Simulation summary

interstitial H near the interface of amorphous Al2O3 on amorphous In3GaZn2O8 (6.8 Å into the amorphous In3GaZn2O8 from interface 2, bonded to 1 O at charge +1, bonded to 1 In + 1 Zn at charge -1, Fermi level at the VBM of amorphous In3GaZn2O8, against H2 molecules) was studied in HISS (remark: one site in one model; its depth differs with its charge; not checked against measurements), where its formation energy (charge -1) equals 4.05 eV.
Within RPBE, P at the coincidence interface of Cu(111) with Al-terminated wurtzite AlN(0001) (one solute atom per 0.72 nm², matched at 13:9 surface cells, rotated by 13.9°, AlN strained by -2.2% and -2.2%) (remark: the same calculation in r2SCAN missed its lab check; an idealized interface, with no sites tried inside the AlN; the conductor would break within itself first; includes a transfer of charge that parted faces wouldn't have) is found to have a Rice-Wang change in the work of separation per solute atom (negative if embrittling) (solute on the AlN fracture surface) of -1.81 eV.
Within RPBE//rev-vdW-DF2, the reaction MoCp(CO)2(NO)* → Mo(CO)2(NO)* + (Cp)* on Mo(110) precovered with 9.1 NH per nm² (cell cross-section 1.75 nm^2) (remark: the layer has a lower arrangement that the search missed; the layer rearranges into a higher form than its reference, and a lower one may exist; a lower path may have been missed; DFT didn't follow the whole path) is found to have an activation barrier from the adsorbed reactant of 4.17 eV and an energy of the transition state relative to the gas-phase reactant of 2.01 eV.
Ti migration by the vacancy mechanism in TaB2 in P6/mmm (on Ta's site, paired with a vacancy of Ta) was studied in optB86b-vdW on r2SCAN geometries (remark: the same calculation in r2SCAN missed its lab check), where its activation energy of diffusion at a fixed vacancy concentration equals 6.22 eV.
Within CCSD(T) with measured sublimation enthalpies, the reaction Ir(C2H4)2(acac)(g) → Ir(s) + 13/4 C2H4(g) + 2 CO(g) + 1/2 CH4(g) (acac: acetylacetonate) is found to have a reaction enthalpy at 298 K of 1.63 eV.
the Rh(111)/Pca2_1-Hf0.5Zr0.5O2(111)/Rh(111) junction in short circuit (6 cation planes thick, ordered alloy, fcc Rh strained to fit the film, abrupt single-domain model, polarization counted from cubic fluorite, polarized from bottom to top, with one O vacancy just under cation plane 3 from the bottom (by its place in the cubic fluorite), on a site that is threefold in the bulk, one per 45 Å², neutral cell, planes counted from the interface that the polarization points away from) was studied in r2SCAN+rVV10 (remark: not checked against measurements; the defect may be spread over several sites), where its density of states at the Fermi level in cation plane 1 equals 0.067 per eV per cation, its density of states at the Fermi level in cation plane 2 equals 0.0037 per eV per cation, its density of states at the Fermi level in cation plane 3 equals 0.00017 per eV per cation, its density of states at the Fermi level in cation plane 4 equals 0.00024 per eV per cation, its density of states at the Fermi level in cation plane 5 equals 0.0047 per eV per cation and its density of states at the Fermi level in cation plane 6 equals 0.080 per eV per cation.
Within TASK on r2SCAN geometries, bulk GaSb (F-43m) in which 3.12% of the gallium sites are occupied by tin (impurity density 5.5×10²⁰ cm⁻³) (periodically repeated neutral impurity, at the pure host's r2SCAN+rVV10 lattice constants, SOC not included) (remark: not checked against measurements; the sampled k-points may miss some valleys) is found to have a Fermi level above the conduction band edge of 0.497 eV.
Within BEEF-vdW on rescaled rev-vdW-DF2 geometries, N at a subsurface interstitial site of Ti(0001) (1.9 N atoms/nm², lowest-energy site within 2.15 Å below the surface) (remark: the same calculation in rev-vdW-DF2 missed its lab check on pure metals; magnetic, but relaxed without spin) is found to have an absorption energy (N taken from gaseous NH3 minus 3/2 H2, negative if exothermic) of -2.38 eV and an energy relative to N on the surface of -0.42 eV.
Within rev-vdW-DF2, the reaction HCO* → CH* + O* on Rh(100) (remark: this method missed its lab check) is found to have an activation barrier from the adsorbed reactant of 1.05 eV.
the gas-phase dissociative electron attachment e⁻ + AsCl2(hmds) → AsCl(hmds)⁻ + Cl (hmds: bis(trimethylsilyl)amido) was studied in ωB97M-V//ωB97X-D3(BJ) (remark: not checked against measurements), where its thermochemical threshold energy at 0 K equals 1.61 eV.
Within HSE06, the Y_Al–Y_Al complex in alpha-Al2O3 (charge -1, spin 1/2, about C1 symmetry, nucleus: O with 3 Al at 1.81 to 2.04 Å and 1 Y at 2.26 Å, 3.09 Å from the atom with the most spin) is found to have a net p spin on the atom (in its PAW sphere) of 0.013 electrons.
wurtzite ZnO doped with 4.17% Co on the cation sites (stress-free, one Zn46Co2O48 SQS, homogeneous ferroelectric reversal along the path through the layered-hexagonal nonpolar reference) was studied in r2SCAN+rVV10, where its volume per cation site (at the transition state) equals 22.39 Å³ and its c/a ratio (at the transition state) equals 1.301.
Within r2SCAN+rVV10, layered hexagonal (held flat) GaN with Zn on 4.17% of the cation sites and Sn on 4.17% of the cation sites (stress-free, one quasi-random Ga44Zn2Sn2N48 cell) (remark: not checked against measurements) is found to have a lattice constant a of 3.317 Å and a lattice constant c of 4.731 Å.
An In atom (neighbours O at 2.08, 2.12, 2.13 and 2.25 Å; H at 1.76 Å; nearest metal In at 3.14 Å; 1.76 Å from the defect) at an O vacancy holding one H (charge +1; as H on metal; the missing O was bonded to 2 In and 1 Ga; nearest metals In at 1.8 Å, In at 2.2 Å, Ga at 2.8 Å, In at 3.2 Å and In at 3.6 Å) in amorphous phase of In-Ga-Zn-O with 10:1:1 cation stoichiometry was studied in HSE06 on r2SCAN geometries (remark: such values missed their lab check, which had only other elements; a learned potential made the glass), where its quadrupole coupling C_Q of ¹¹⁵In equals -292 MHz and its field-gradient asymmetry η equals 0.64.
Within harmonic transition-state theory on optB88-vdW//rev-vdW-DF2, Ta(CH3OH)(CH3O)3(NH2)* decomposition to Ta(CH3O)3(NH2)* and CH3OH* over the N-terminated (10-11) facet of epsilon-TaN (remark: the same calculation in rev-vdW-DF2 missed its lab check on barriers) is found to have a log10 of the forward rate constant in s⁻¹ (200 °C) of 9.3, a log10 of the forward rate constant in s⁻¹ (300 °C) of 10.1, a log10 of the forward rate constant in s⁻¹ (400 °C) of 10.6 and a log10 of the backward rate constant in s⁻¹ (300 °C, per site at unit coverages) of 1.0.
Within LAK on r2SCAN geometries, a Ga atom (bonded to 4 O; 2.80 Å from the defect) at an O vacancy holding one H (charge +1; as H on metal; the missing O was bonded to 1 In, 2 Ga and 1 Zn; nearest metals Ga at 1.8 Å, In at 2.0 Å, Ga at 2.6 Å, Zn at 3.1 Å and Ga at 3.2 Å) in amorphous phase of In-Ga-Zn-O with 3:2:1 cation stoichiometry (remark: such values missed their lab check; a learned potential made the glass) is found to have a quadrupole coupling C_Q of ⁷¹Ga of 9.1 MHz.
Va_O in α-BeO (overall spin moment 0 μB when the defect charge is 0, 1 μB when it is -1) was studied in HISS (remark: one charge is never the lowest (negative U); such values missed their lab check), where its emission width at 0 K (hole capture at charge -1) equals 0.93 eV.
gaseous Mo(PhEt)2 (name: bis(ethylbenzene)molybdenum) was studied in binary-encounter-Bethe (BEB) theory on G0W0 levels//ωB97X-D3(BJ) (remark: not checked against measurements), where its total electron-impact ionization cross section at 50 eV equals 50.2 Å², its total electron-impact ionization cross section at 70 eV equals 51.7 Å², its total electron-impact ionization cross section at 100 eV equals 49.3 Å², its total electron-impact ionization cross section at 200 eV equals 38.2 Å², its total electron-impact ionization cross section at 500 eV equals 22.0 Å² and its total electron-impact ionization cross section at 1000 eV equals 13.3 Å².
Within r2SCAN+rVV10//rev-vdW-DF2, the AlI3* + CuI* → AlI4* + Cu* reaction on η2-phase CuAl(001) (Al/Cu-terminated, b < c < a) (remark: this method puts whole depositions too far uphill) is found to have a reaction energy (each species adsorbed separately) of 0.66 eV.
Hf0.5Zr0.5O2 in the tetragonal P42/nmc structure with Y replacing 6.25% of the cations and H replacing 3.12% of the anions (no applied stress, one SQS realization with cell contents Hf15Zr15Y2O62H2) was studied in HSE06 on r2SCAN+rVV10 geometries (remark: not checked against measurements), where its highest filled level relative to the polar Pca21 phase's (aligned at the anions) equals 0.17 eV and its lowest empty level relative to the polar Pca21 phase's (aligned at the anions) equals 0.03 eV.
An N atom (bonded to 3 C; one of 2 alike) of intact adsorbed 1,3-dimethylimidazol-2-ylidene on amorphous SiO2 with 4.1 F atoms/nm² (coverage 0.69 × 10¹⁴ cm⁻²) was studied in HSE06 ΔSCF on r2SCAN+rVV10 geometries (remark: its lab check passed, but had no case like this; one small patch, and a learned potential made the glass; the surface is metastable, as it has a lower form), where its core-level N 1s binding energy (from the vacuum level of the adsorbate-free surface, calibrated to one measured line) equals 407.35 eV.
Within RPBE//r2SCAN+rVV10, the reaction OH(surface) + HBr(g) → Br(surface) + H2O(g) on hydroxylated, reconstructed SrO-terminated (001) surface of tetragonal SrTiO3, with OH bridging two Sr and lattice OH, after replacing 3.3 OH per nm² by Br (1.21 nm^2 surface supercell) (remark: not checked against measurements) is found to have a mean reaction energy (from zero up to this coverage) of -0.97 eV and a mean reaction energy (from 1.7 per nm² up to this coverage) of -0.83 eV.
Within harmonic transition-state theory on r2SCAN+rVV10//rev-vdW-DF2, the reaction H2* → 2 H* on Al-terminated γ-TiAl(110) precovered with 13.9 N per nm² (cell cross-section 1.37 nm^2) (remark: the same calculation in rev-vdW-DF2 missed its lab check on clean surfaces' barriers; the layer has a lower arrangement that the search missed; the surface itself rearranges; counts from the reactant's rearranged layer; the top may be too high, as its layer is in a higher form than the reactant's; may include a further rebuilding of the surface; a lower path may have been missed; the slab's lower magnetic state isn't used) is found to have a log10 of the reaction probability per collision from the gas (300 °C, if the layer doesn't block it) of -4.7.
An added F atom (bonded to 2 Al at 1.90 to 2.10 Å and 1 Ga at 1.98 Å; 0.8 Å into the amorphous Al2O3 from the interface at the Ga face (0001) of Al0.25Ga0.75N) at an O vacancy with added F (charge +1; 0.8 Å into the amorphous Al2O3 from the interface at the Ga face (0001) of Al0.25Ga0.75N) in a stack of Al0.25Ga0.75N(0001) with an overlayer of Al2O3 was studied in HSE06 ΔSCF (remark: atoms' shifts narrowly missed their lab check; one small model of the interface; the glass has partly ordered), where its core-level F 1s binding energy (from the valence band maximum of Al0.25Ga0.75N, calibrated to one measured line) equals 684.74 eV.
Within r2SCAN on HSE06 geometries, a phosphorus substitutional on carbon next to a vanadium substitutional on silicon in 4H-SiC in P6_3mc (4H polytype, charge 0, spin 1, on the quasi-cubic site of C and the quasi-cubic site of Si, about C3v symmetry, nucleus: Si with 3 C at 1.86 to 1.88 Å and 1 P at 2.15 Å, 3.72 Å from the atom with the most spin, mean of 3 alike) (remark: the isotropic part lacks core polarization) is found to have an isotropic ²⁹Si hyperfine coupling a of -12.8 MHz and an axial ²⁹Si hyperfine coupling b (A∥ = a + 2b) of -1.09 MHz.
Within r2SCAN, niobium diffusion via vacancies in W2C in P-31m (substitutional on the W site, paired with a W vacancy, chemical potentials limited by the elemental phases or spontaneous vacancy formation, competing compounds neglected) (remark: this method missed its lab check; diffusion in real samples may be far faster) is found to have an activation energy of diffusion with equilibrium vacancies (W-rich) of 4.44 eV and an activation energy of diffusion with equilibrium vacancies (C-rich) of 4.40 eV.
Within r2SCAN+rVV10, SiH2(NHtBu)2 adsorbed on fluorinated bixbyite In2O3(111), with 3.4 bridging F per nm² (not dissociated, surface concentration 0.56E14 cm-2) (remark: at best metastable, as a reacted form is lower in r2SCAN+rVV10) is found to have a net Bader charge on the adsorbate of 0.38 e and a vacuum level shift on adsorption of -0.64 eV.
Within transition-state theory with Eckart tunneling on PW6B95-D3(BJ)//ωB97X-D3(BJ), the gas-phase ligand exchange W((CH3)3CN)2(N(CH3)2)2 + Si2H6 → WH((CH3)3CN)2(N(CH3)2) + CH3N(CH3)SiH2SiH3 (remark: not checked against measurements) is found to have a log10 of the rate constant in cm³ molecule⁻¹ s⁻¹ (100 °C, high-pressure limit) of -21.3, a log10 of the rate constant in cm³ molecule⁻¹ s⁻¹ (200 °C, high-pressure limit) of -20.3, a log10 of the rate constant in cm³ molecule⁻¹ s⁻¹ (300 °C, high-pressure limit) of -19.6 and a log10 of the rate constant in cm³ molecule⁻¹ s⁻¹ (400 °C, high-pressure limit) of -19.1.
Within r2SCAN ΔSCF, the P_In–Se_P complex in InP (charge +1, atom: In with 3 P at 2.52 to 2.55 Å and 1 Se at 2.62 Å, 2.6 Å from the defect) (remark: such values missed their lab check, which had only other elements; one k-point can split like atoms by about 0.3 eV) is found to have a core-level In 3d binding-energy shift (relative to the perfect crystal) of 0.30 eV, an initial-state part of the In 3d shift (relative to the perfect crystal) of 0.27 eV and a final-state (screening) part of the In 3d shift (relative to the perfect crystal) of 0.03 eV.
The Hf recoil in HfO2 (monoclinic baddeleyite, a < b < c, β = 99°, bonded to 7 O, 192-atom supercell at 0 K, recoil along [-0.6 -0.44 1], 25° from pointing at a bonded neighbour, impact parameter 0.9 Å to the O atom 2.0 Å ahead, single trajectory at 17.2 eV recoil energy) was studied in r2SCAN molecular dynamics (remark: may be off, as a trajectory didn't conserve energy well), where its potential energy over the perfect crystal's (at 94.81 fs) equals 11.69 eV, its potential energy over the perfect crystal's (at 139.81 fs) equals 10.75 eV, its potential energy over the perfect crystal's (at 207.31 fs) equals 8.24 eV, its potential energy over the perfect crystal's (at 308.55 fs) equals 9.35 eV and its potential energy over the perfect crystal's (at 462.3 fs) equals 7.92 eV.
Within r2SCAN ΔSCF on r2SCAN+rVV10 geometries, a surface Pt atom (bonded to 9 Pt, and to O of the adsorbate; 0.1 Å above the adsorbate-free surface's top heavy atom; one of 3 alike) beside the adsorbed product of the step OH* → O* + H* (earlier: OH is adsorbed alone) on Pt(111) (clean surface) (coverage 0.94 × 10¹⁴ cm⁻²) (remark: the program warned about the relaxation's electronic state; the product may have lower forms) is found to have a core-level Pt 4f7/2 binding energy (from the Fermi level, calibrated to one measured line) of 71.26 eV, a core-level Pt 4f7/2 binding-energy shift (relative to the substrate's own line) of 0.20 eV, an initial-state part of the Pt 4f7/2 shift (relative to the substrate's own line) of 0.06 eV and a final-state (screening) part of the Pt 4f7/2 shift (relative to the substrate's own line) of 0.14 eV.
an extra Ag atom in amorphous SiO2 with one OH group per six Si (charge state q = +2, electron chemical potential at midgap, average over the cells' most stable sites) was studied in PBEsol on r2SCAN geometries (remark: not checked against measurements; the glass is a bond-switching model; an electronic state is unsure), where its solution energy (against bulk Ag) equals 5.27 eV and its solution energy (against a free Ag atom) equals 2.18 eV.